Simulation summary

* V_O+2H complex in a-InGaZnO4, site mean: HSE06 (remark: a learned potential made the glass; not checked against measurements) lowest one-step barrier height ΔE‡ from a pair of M–H species to M–H plus hydroxyl (q = 0) 1.34 eV, lowest single-jump barrier, M–H → M′–H, charge 0 0.77 eV